DFT results

hybrid DFT (HSE06) run on In₇GaP₄As₄ (space group Pmm2), neutral interstitial P (Pᵢ), 32-atom cell, from the pure elements (remark: doubtful: it includes the strain energy of another functional's geometry) finished: ΔEf = 2.85 eV
hybrid DFT (HSE06) run on SrCu₂Al₃ (space group Cmcm), neutral interstitial B atom (Bᵢ), 24-atom cell, from the pure elements (remark: doubtful: it includes the strain energy of another functional's geometry) finished: ΔEf = 1.75 eV
DFT (r2SCAN) run on MgCdZn2O4 (space group P2/m), neutral Cd-on-Mg antisite, 32-atom cell, from the pure elements finished: ΔEf = 3.33 eV
OFR2 run on SrPb₂F₆ (space group Immm), neutral F vacancy (V_F) (10-fold site), 36-atom cell, from the pure elements (remark: doubtful: it includes the strain energy of another functional's geometry) finished: ΔEf = 5.40 eV
DFT (r2SCAN) run on Ag₁₄GaSn (space group Amm2), neutral Ag vacancy (V_Ag) (site 2 of 7), 32-atom cell, from the pure elements finished: ΔEf = 0.95 eV
DFT (r2SCAN) run on Pb₃CdSn₂Te₆ (space group Pm), neutral Te vacancy (V_Te) (next to 3 Pb and 3 Sn), 24-atom cell, from the pure elements finished: ΔEf = 2.16 eV
PET-MAD-S 1.6 (machine-learned potential) run on MgAu2Bi (space group P4/mmm), neutral Au-on-Mg antisite, 32-atom cell, from the pure elements finished: ΔEf = 1.39 eV
DFT (PBEsol) run on InAl₅As₅Sb (space group Cm), neutral As vacancy (V_As) (site 1 of 5), 36-atom cell, from the pure elements (remark: doubtful) finished: ΔEf = 3.44 eV